Calculated properties

1. Ge4SPoTe2 in Fmm2, +2.4% biaxial strain in the (001) plane, other dimensions held: MN15 calculated direct band gap 2.023 eV
2. In₃PAsSb in Pm, under biaxial strain of +2% in the (001) plane: DFT (PBEsol) strain-induced change in total energy 7.637 meV per atom, mean in-plane normal stress in the tension-positive convention 2.046 GPa
3. SnZrNi₂O₆ in R3, in the ferromagnetic phase: hybrid DFT (HSE06) (remark: doubtful: it includes the strain energy of another functional's geometry) enthalpy of formation -2.18 eV atom⁻¹
4. RbCo3O6 in C2/m, +2% biaxial strain in the (010) plane, other dimensions held: hybrid DFT (HSE06) (remark: doubtful: the run may have ended in a false, metastable or unconverged electronic or spin state) largest atomic spin magnetic moment 1.052 μ_B
5. trinickel tetraselenide (Ni₃Se₄) in Fd-3m, (001) in-plane biaxial strain of +1.5%, no out-of-plane cell relaxation: DFT-LDA electronic density of states near the Fermi level (within about 0.4 eV) 0.675 states/eV per atom
6. CuPdPt₂Mg₄ in R-3m: SOGGA11 mean atomic volume 16.0 Å³/atom
7. Cd₅OSe₄ in I-4m2: DFT-LDA mean atomic volume 24.4 Å³/atom
8. PtMnSe₄ in C2/m: BEEF-vdW (remark: doubtful: it relaxed to a cell whose proportions differ from the given one's by over 8%) mean atomic volume 24.4 Å³/atom
9. Hf4ZrFe5 in P4/mmm: DFT (PBEsol) (remark: without LO-TO splitting) highest optical phonon frequency at Γ 258 1/cm
10. LaY4 in I4/m: DFT (PBEsol) mean atomic volume 31.7 Å³/atom
11. Mo2IrO6 in P-3m1, at 7.5 GPa: PBEsol+DMFT (remark: not the ground state) largest local d moment surviving at long times in the paramagnet 1.837 μ_B, max. d-shell μ_inst 2.174 μ_B
12. Sn₃Fe₂La₉ in P-3m1: PET-OMat-S (machine-learned potential) mean atomic volume 30.5 Å³/atom
13. CaSe₂ in C2/c: optB88-vdW mean atomic volume 26.0 Å³/atom
14. GaAl₂In₃N₅As in Cm, ε_[010] = -0.5%, uniaxial: MVS calculated band gap E_g 0.00 eV
15. GaTi₃Zr₃Hf in P3m1: DFT-LDA electronic density of states near the Fermi level (within about 0.4 eV) 1.133 states/eV per atom
16. RuAsTe in P2₁: hybrid DFT (HSE06) (remark: doubtful: it includes the strain energy of another functional's geometry) enthalpy of formation -0.54 eV atom⁻¹